{"compound": "wurtzite Al0.67Sc0.33N(0001) capacitor with short-circuited Mo(110) electrodes", "system": "8 cation planes thick, ordered alloy with zigzag chains of the rarer cation, bcc Mo strained to fit the film, single domain, with Si in place of all the outermost cations at its top interface, polarized toward the top interface, planes counted from the interface that the polarization points away from", "method": "r2SCAN+rVV10", "remark": "not checked against measurements", "out-of-plane polar cation-anion offset in cation plane 1 [Å]": 0.56, "out-of-plane polar cation-anion offset in cation plane 2 [Å]": 0.53, "out-of-plane polar cation-anion offset in cation plane 3 [Å]": 0.53, "out-of-plane polar cation-anion offset in cation plane 4 [Å]": 0.54, "out-of-plane polar cation-anion offset in cation plane 5 [Å]": 0.53, "out-of-plane polar cation-anion offset in cation plane 6 [Å]": 0.53}
{"compound": "wurtzite GaN(0001) capacitor with short-circuited Nb(110) electrodes", "system": "8 cation planes thick, bcc Nb strained to fit the film, single domain, planes counted from the interface that the polarization points away from", "method": "r2SCAN+rVV10", "remark": "not checked against measurements; an electrode reconstructed; an interface reacted", "out-of-plane polar cation-anion offset in cation plane 1 [Å]": 1.67, "out-of-plane polar cation-anion offset in cation plane 2 [Å]": 0.64, "out-of-plane polar cation-anion offset in cation plane 3 [Å]": 0.65, "out-of-plane polar cation-anion offset in cation plane 4 [Å]": 0.65, "out-of-plane polar cation-anion offset in cation plane 5 [Å]": 0.65, "out-of-plane polar cation-anion offset in cation plane 6 [Å]": 0.65}
{"compound": "short-circuited TaN(111)/Al0.86B0.14N(0001)/TaN(111) capacitor with a wurtzite film and N-terminated electrodes", "system": "film 8 cation layers thick, zigzag-chain ordering of the rarer cation, NaCl-type TaN coherently strained to the film, monodomain, layers numbered from the interface at the tail of P", "method": "r2SCAN+rVV10", "remark": "not checked against measurements; an electrode reconstructed; an interface reacted", "out-of-plane polar cation-anion offset in cation plane 1 [Å]": 0.60, "out-of-plane polar cation-anion offset in cation plane 2 [Å]": 0.56, "out-of-plane polar cation-anion offset in cation plane 3 [Å]": 0.57, "out-of-plane polar cation-anion offset in cation plane 4 [Å]": 0.57, "out-of-plane polar cation-anion offset in cation plane 5 [Å]": 0.57, "out-of-plane polar cation-anion offset in cation plane 6 [Å]": 0.57}
{"compound": "wurtzite Al0.67Sc0.33N(0001) capacitor with short-circuited Pt(111) electrodes", "system": "8 cation planes thick, ordered alloy with zigzag chains of the rarer cation, fcc Pt strained to fit the film, single domain, with 1/3 O added for each outermost cation at its top interface, polarized away from the top interface, planes counted from the interface that the polarization points away from", "method": "r2SCAN+rVV10", "remark": "not checked against measurements; an interface reacted", "out-of-plane polar cation-anion offset in cation plane 1 [Å]": 0.95, "out-of-plane polar cation-anion offset in cation plane 2 [Å]": 0.54, "out-of-plane polar cation-anion offset in cation plane 3 [Å]": 0.53, "out-of-plane polar cation-anion offset in cation plane 4 [Å]": 0.53, "out-of-plane polar cation-anion offset in cation plane 5 [Å]": 0.52, "out-of-plane polar cation-anion offset in cation plane 6 [Å]": 0.52}
{"compound": "wurtzite GaN (0001) film sandwiched between short-circuited IrO2-terminated SrIrO3(001) electrodes", "system": "8 cation planes thick, cubic perovskite SrIrO3 strained to fit the film, single domain, planes counted from the interface that the polarization points away from", "method": "r2SCAN+rVV10", "remark": "not checked against measurements; an electrode reconstructed; an interface reacted", "out-of-plane polar cation-anion offset in cation plane 1 [Å]": 0.73, "out-of-plane polar cation-anion offset in cation plane 2 [Å]": 0.63, "out-of-plane polar cation-anion offset in cation plane 3 [Å]": 0.63, "out-of-plane polar cation-anion offset in cation plane 4 [Å]": 0.63, "out-of-plane polar cation-anion offset in cation plane 5 [Å]": 0.64, "out-of-plane polar cation-anion offset in cation plane 6 [Å]": 0.64}
{"compound": "ferroelectric o-phase (Pca21) Hf0.5Zr0.5O2 (111) layer between two grounded Ru (0001) contacts", "system": "6 cation planes thick, ordered alloy, hcp Ru strained to fit the film, abrupt single-domain model, polarization counted from cubic fluorite, with Mo in place of all the outermost cations and 1 O added for each outermost cation at its top interface, polarized toward the top interface, planes counted from the interface that the polarization points away from", "method": "r2SCAN+rVV10", "remark": "not checked against measurements; the film became distorted at an interface", "out-of-plane polar cation-anion offset in cation plane 1 [Å]": 0.18, "out-of-plane polar cation-anion offset in cation plane 2 [Å]": 0.21, "out-of-plane polar cation-anion offset in cation plane 3 [Å]": 0.20, "out-of-plane polar cation-anion offset in cation plane 4 [Å]": 0.21, "out-of-plane polar cation-anion offset in cation plane 5 [Å]": 0.24, "out-of-plane polar cation-anion offset in cation plane 6 [Å]": 0.22}
{"compound": "short-circuited TiN(111)/Al0.67Sc0.33N(0001)/TiN(111) capacitor with a wurtzite film and Ti-terminated electrodes", "system": "8 cation planes thick, ordered alloy with zigzag chains of the rarer cation, rock-salt TiN strained to fit the film, abrupt single-domain model, with Pt in place of the metal of the electrode's first plane at its top interface, polarized toward the top interface, planes counted from the interface that the polarization points away from", "method": "r2SCAN+rVV10", "remark": "not checked against measurements; the electrode is strained by up to 5.6%; an electrode reconstructed", "out-of-plane polar cation-anion offset in cation plane 1 [Å]": 0.64, "out-of-plane polar cation-anion offset in cation plane 2 [Å]": 0.54, "out-of-plane polar cation-anion offset in cation plane 3 [Å]": 0.55, "out-of-plane polar cation-anion offset in cation plane 4 [Å]": 0.55, "out-of-plane polar cation-anion offset in cation plane 5 [Å]": 0.54, "out-of-plane polar cation-anion offset in cation plane 6 [Å]": 0.55}
{"compound": "wurtzite Al0.86Sc0.14N(0001) capacitor with short-circuited Ta(111) electrodes", "system": "8 cation planes thick, ordered alloy with zigzag chains of the rarer cation, bcc Ta strained to fit the film, abrupt single-domain model, planes counted from the interface that the polarization points away from", "method": "r2SCAN+rVV10", "remark": "not checked against measurements; an electrode reconstructed", "out-of-plane polar cation-anion offset in cation plane 1 [Å]": 0.52, "out-of-plane polar cation-anion offset in cation plane 2 [Å]": 0.55, "out-of-plane polar cation-anion offset in cation plane 3 [Å]": 0.55, "out-of-plane polar cation-anion offset in cation plane 4 [Å]": 0.55, "out-of-plane polar cation-anion offset in cation plane 5 [Å]": 0.55, "out-of-plane polar cation-anion offset in cation plane 6 [Å]": 0.54}